Computed values

When the gas-phase reaction GaMe2(vinyl) → GaMe2 + vinyl is calculated with a collision-limit estimate on ωB97M(2)//PBE0-D3(BJ) (remark: not checked against measurements), the log10 of an upper bound on the high-pressure rate constant in s⁻¹ (200 °C) is -21.0, the log10 of an upper bound on the high-pressure rate constant in s⁻¹ (300 °C) is -14.1 and the log10 of an upper bound on the high-pressure rate constant in s⁻¹ (400 °C) is -9.2.
We ran a collision-limit estimate on ωB97M(2)//PBE0-D3(BJ) on the gas-phase reaction CF3I → CF2I + F (remark: not checked against measurements) and found that its log10 of an upper bound on the high-pressure rate constant in s⁻¹ (200 °C) is -36.7, its log10 of an upper bound on the high-pressure rate constant in s⁻¹ (300 °C) is -27.2 and its log10 of an upper bound on the high-pressure rate constant in s⁻¹ (400 °C) is -20.4.
We ran a collision-limit estimate on r2SCAN-D4//PBE0-D3(BJ) on the gas-phase reaction YCp2Me → YCp2 + Me (remark: not checked against measurements) and found that its log10 of an upper bound on the high-pressure rate constant in s⁻¹ (200 °C) is -11.9, its log10 of an upper bound on the high-pressure rate constant in s⁻¹ (300 °C) is -6.7 and its log10 of an upper bound on the high-pressure rate constant in s⁻¹ (400 °C) is -3.1.
We ran a collision-limit estimate on r2SCAN-D4//PBE0-D3(BJ) on the gas-phase reaction SiCl2(NHMe2) → SiCl2 + HNMe2 (remark: not checked against measurements) and found that its log10 of an upper bound on the high-pressure rate constant in s⁻¹ (200 °C) is 5.5, its log10 of an upper bound on the high-pressure rate constant in s⁻¹ (300 °C) is 7.7 and its log10 of an upper bound on the high-pressure rate constant in s⁻¹ (400 °C) is 9.3.